According to r²SCAN, Al2Ag10Sr (Fmmm) has a states at the Fermi level per eV per atom of its element (Sr 4d) of 0.38, a states at the Fermi level per eV per atom of its element (Ag 4d) of 0.040 and a states at the Fermi level per eV per atom of its element (Al 3p) of 0.39.